Computed values

HSE predicts that La on Si's site near the interface of SiO2 on the polar faces of 4H-SiC (0.9 Å into the 4H-SiC from interface 2, the C face, (000-1), of 4H-SiC against SiO2, at a site bonded to 4 C) (remark: one site in one model; a metastable level; includes a wider rearrangement of the stack; not converged with the cell's size; its depth differs with its charge; includes rebonding) has a vertical (-2 → -3) level relative to the valence band maximum of 4H-SiC of 3.40 eV, an energy gained by relaxing the defect in charge state -3 from the geometry of charge state -2 of 2.21 eV and a ΔQ (-2/-3) of 39.2 amu^½ Å.